Task: estimate the r2SCAN result for LiTcRu2Rh2 in P-6m2.
Answer: total magnetic moment per atom 0.00 μB/atom

Q: What does r2SCAN give for Tc4Rh3B4 in Fmmm?
A: The total magnetic moment per atom is 0.00 μB/atom.

Task: estimate the HSE06 result for thorium titanate in P-31m.
Answer: total magnetic moment per atom 0.00 μB/atom

Task: estimate the PBE result for InTeCl in Pmmn.
Answer: total magnetic moment per atom 0.00 μB/atom

Task: estimate the r2SCAN result for LiCaGe in Pnma.
Answer: total magnetic moment per atom 0.00 μB/atom

Q: What does r2SCAN give for strontium thiogallate in Cccm?
A: The total magnetic moment per atom is 0.00 μB/atom.

Task: estimate the r2SCAN+rVV10 result for SrMoO4 in P4/nbm.
Answer: total magnetic moment per atom 0.00 μB/atom

Q: What does r2SCAN+rVV10 give for Sr2GeS4 in P21/m?
A: The total magnetic moment per atom is 0.00 μB/atom.

Task: estimate the r2SCAN+rVV10 result for c-sodium thiophosphate.
Answer: total magnetic moment per atom 0.00 μB/atom

Q: What does r2SCAN give for lithium aluminum disulfide in R-3m?
A: The total magnetic moment per atom is 0.00 μB/atom.

Q: What does HSE06 give for RbAlS2 in C2/c?
A: The total magnetic moment per atom is 0.00 μB/atom.

Task: estimate the r2SCAN+rVV10 result for Ge2P2S6 in C2/m.
Answer: total magnetic moment per atom 0.00 μB/atom

Task: estimate the r2SCAN+rVV10 result for BaMgHg2 in P4/mmm.
Answer: total magnetic moment per atom 0.00 μB/atom

Q: What does r2SCAN+rVV10 give for KHgBrCl in I4/mmm?
A: The total magnetic moment per atom is 0.00 μB/atom.

Q: What does r2SCAN+rVV10 give for SrPtBi in P-6m2?
A: The total magnetic moment per atom is 0.00 μB/atom.

Task: estimate the HSE06 result for bismuth niobate in I41/a.
Answer: total magnetic moment per atom 0.00 μB/atom

Q: What does r2SCAN give for Li6PCl3 in P-6m2?
A: The total magnetic moment per atom is 0.00 μB/atom.

Task: estimate the r2SCAN result for Rb3CuTiSe4 in P2/c.
Answer: total magnetic moment per atom 0.00 μB/atom

Q: What does r2SCAN+rVV10 give for Sb2TeSe2 in R-3m?
A: The total magnetic moment per atom is 0.00 μB/atom.

Task: estimate the r2SCAN result for CsRu2B2 in I4/mmm (remark: the magnetic order is undecided).
Answer: total magnetic moment per atom 0.11 μB/atom

Task: estimate the BEEF-vdW result for L10 NiZn in P4/mmm.
Answer: total magnetic moment per atom 0.00 μB/atom

Task: estimate the vdW-DF3-opt2 result for InSi2SCl in P3m1.
Answer: total magnetic moment per atom 0.00 μB/atom

Task: estimate the HSE06 result for LiMgAlO3 in C2/m.
Answer: total magnetic moment per atom 0.00 μB/atom

Q: What does r2SCAN give for ordered Na0.5Li0.5As in P21/c?
A: The total magnetic moment per atom is 0.00 μB/atom.

Q: What does r2SCAN give for YCuO2 in P4/nmm?
A: The total magnetic moment per atom is 0.00 μB/atom.

Task: estimate the r2SCAN result for Ca3Sn12(BO3)10 in P-1.
Answer: total magnetic moment per atom 0.00 μB/atom

Task: estimate the r2SCAN result for Mg2Pd4SnSi in R-3m.
Answer: total magnetic moment per atom 0.00 μB/atom

Task: estimate the HSE06 result for ordered Hg0.25Zn0.75Se in Pmm2.
Answer: total magnetic moment per atom 0.00 μB/atom

Q: What does r2SCAN give for Li2RuSi3 in R3m?
A: The total magnetic moment per atom is 0.00 μB/atom.

Q: What does r2SCAN+rVV10 give for HgCdSiTe4 in P-421m?
A: The total magnetic moment per atom is 0.00 μB/atom.

Q: What does r2SCAN give for Na2CaGeO4 in P213?
A: The total magnetic moment per atom is 0.00 μB/atom.

Q: What does r2SCAN give for Sr2TiGeO6 in P4/mmm?
A: The total magnetic moment per atom is 0.00 μB/atom.